Task: estimate the DFT (PBEsol) result for moissanite-6H (silicon carbide) (initial space group P63mc).
Answer: energy per atom referenced to the P3m1 structure -0.19 meV/atom